First-principles data

[B2GP-PLYP-D3(BJ)//ωB97X-D3(BJ)] the gas-phase dissociation HfCl3(OAc) → HfCl3 + OAc (remark: not checked against measurements): energy required to break the bond at T = 0 K = 5.74 eV
[PBE0-D3(BJ)//ωB97X-D3(BJ)] gas-phase dissociation BMe2(OMe) → BMe(OMe) + CH3 (remark: not checked against measurements): energy required to break the bond at T = 0 K = 4.24 eV
[ωB97M-V//ωB97X-D3(BJ)] the gas-phase dissociation La(vinyl)Cl2 → LaCl2 + C2H3 (remark: not checked against measurements): energy required to break the bond at T = 0 K = 3.55 eV
[r2SCAN-D4//ωB97X-D3(BJ)] vapor-phase elimination of atomic Cl from SiOCl(OH) to give SiO(OH) (remark: not checked against measurements): energy required to break the bond at T = 0 K = 4.41 eV
[ωB97M-V//ωB97X-D3(BJ)] gas-phase dissociation Ti(NH2)(NMe2)2 → Ti(NH2)(NMe2) + NMe2 (remark: not checked against measurements; a structure keeps a stray imaginary mode): energy required to break the bond at T = 0 K = 3.53 eV
[B2GP-PLYP-D3(BJ)//ωB97X-D3(BJ)] gas-phase dissociation Rh(iPr-amd)(CO) → Rh(CO) + iPr-amd, iPr-amd: N,N'-diisopropylacetamidinato (remark: not checked against measurements): energy required to break the bond at T = 0 K = 3.51 eV
[r2SCAN-D4//ωB97X-D3(BJ)] vapor-phase elimination of atomic H from Mo(O)HCl to give MoOCl (remark: not checked against measurements): energy required to break the bond at T = 0 K = 2.88 eV
[B2GP-PLYP-D3(BJ)//ωB97X-D3(BJ)] vapor-phase elimination of atomic H from MoH2F2 to give MoHF2 (remark: not checked against measurements; a ground state's spin is unsure): energy required to break the bond at T = 0 K = 2.52 eV
[r2SCAN-D4//ωB97X-D3(BJ)] gas-phase dissociation BH2(NHtBu) → BH(NHtBu) + H (remark: not checked against measurements): energy required to break the bond at T = 0 K = 4.24 eV
[PBE0-D3(BJ)//ωB97X-D3(BJ)] gas-phase dissociation ZrCl(OEt) → Zr(OEt) + Cl (remark: not checked against measurements; a ground state's spin is unsure): energy required to break the bond at T = 0 K = 5.32 eV
[ωB97M-V//ωB97X-D3(BJ)] vapor-phase elimination of atomic O from TaO2Br to give TaOBr (remark: not checked against measurements; a ground state's spin is unsure): energy required to break the bond at T = 0 K = 6.91 eV
[PBE0-D3(BJ)//ωB97X-D3(BJ)] gas-phase dissociation YH(OMe)2 → YH(OMe) + OCH3 (remark: not checked against measurements): energy required to break the bond at T = 0 K = 4.69 eV
[CCSD(T)//ωB97X-D3(BJ)] the gas-phase dissociation Sn(O)Me → SnMe + O (remark: not checked against measurements): energy required to break the bond at T = 0 K = 3.66 eV
[CCSD(T)//ωB97X-D3(BJ)] gas-phase dissociation V(NMe2) → V + NMe2 (remark: not checked against measurements; a ground state's spin is unsure): energy required to break the bond at T = 0 K = 2.98 eV
[r2SCAN-D4//ωB97X-D3(BJ)] the gas-phase dissociation Si(OMe)4 → Si(OMe)3 + OCH3 (remark: not checked against measurements): energy required to break the bond at T = 0 K = 4.96 eV
[r2SCAN-D4//ωB97X-D3(BJ)] the gas-phase dissociation Ni(OH) → Ni + OH (remark: not checked against measurements; the double hybrid and the other functionals disagree; an electronic state is unsure): energy required to break the bond at T = 0 K = 3.42 eV
[B2GP-PLYP-D3(BJ)//ωB97X-D3(BJ)] the gas-phase dissociation ZrCpMe → ZrCp + CH3 (remark: not checked against measurements; a ground state's spin is unsure): energy required to break the bond at T = 0 K = 3.16 eV
[ωB97M-V//ωB97X-D3(BJ)] the gas-phase dissociation AgCl → Ag + Cl (remark: not checked against measurements): energy required to break the bond at T = 0 K = 3.32 eV
[B2GP-PLYP-D3(BJ)//ωB97X-D3(BJ)] the gas-phase dissociation BCl2(NEt2) → BCl(NEt2) + Cl (remark: not checked against measurements): energy required to break the bond at T = 0 K = 5.11 eV
[r2SCAN-D4//ωB97X-D3(BJ)] dissociation of gaseous La(CF3)2 into La(CF3) and CF3 (remark: not checked against measurements; the neutral has a lower form): energy required to break the bond at T = 0 K = 3.22 eV
[PBE0-D3(BJ)//ωB97X-D3(BJ)] gas-phase dissociation WO2(OH)(OtBu) → WO2(OtBu) + OH (remark: not checked against measurements): energy required to break the bond at T = 0 K = 5.02 eV
[B2GP-PLYP-D3(BJ)//ωB97X-D3(BJ)] the gas-phase dissociation MoF3Cl3 → MoF3Cl2 + Cl (remark: not checked against measurements): energy required to break the bond at T = 0 K = 1.83 eV
[ωB97M-V//ωB97X-D3(BJ)] vapor-phase elimination of atomic Cl from TaFCl4 to give TaFCl3 (remark: not checked against measurements): energy required to break the bond at T = 0 K = 3.75 eV
[ωB97M-V//ωB97X-D3(BJ)] gas-phase dissociation Si(CH2tBu)Cl3 → Si(CH2tBu)Cl2 + Cl (remark: not checked against measurements): energy required to break the bond at T = 0 K = 4.83 eV
[CCSD(T)//ωB97X-D3(BJ)] vapor-phase elimination of atomic H from ZrHF to give ZrF (remark: not checked against measurements; a ground state's spin is unsure): energy required to break the bond at T = 0 K = 2.79 eV
[ωB97M-V//ωB97X-D3(BJ)] gas-phase dissociation CoCp(OH2) → CoCp + H2O (remark: not checked against measurements): energy required to break the bond at T = 0 K = 0.81 eV
[ωB97M-V//ωB97X-D3(BJ)] dissociation of gaseous CF3COF into CF3 and FCO, parent molecule: trifluoroacetyl fluoride (remark: not checked against measurements): energy required to break the bond at T = 0 K = 3.90 eV
[PBE0-D3(BJ)//ωB97X-D3(BJ)] gas-phase dissociation HfCl2(OMe) → HfCl2 + OCH3 (remark: not checked against measurements): energy required to break the bond at T = 0 K = 5.18 eV
[r2SCAN-D4//ωB97X-D3(BJ)] the gas-phase dissociation InOCl → InCl + O (remark: not checked against measurements): energy required to break the bond at T = 0 K = 2.37 eV
[r2SCAN-D4//ωB97X-D3(BJ)] the gas-phase dissociation Sn(acac) → Sn + acac, acac: acetylacetonato (remark: not checked against measurements; an atom's spin-orbit lowering may be too small): energy required to break the bond at T = 0 K = 3.61 eV
[ωB97M-V//ωB97X-D3(BJ)] gas-phase dissociation GeH3(iBu) → GeH3 + iBu (remark: not checked against measurements): energy required to break the bond at T = 0 K = 3.19 eV
[r2SCAN-D4//ωB97X-D3(BJ)] the gas-phase dissociation W(C6H6)2 → W(C6H6) + C6H6 (remark: not checked against measurements; a ground state's spin is unsure): energy required to break the bond at T = 0 K = 4.09 eV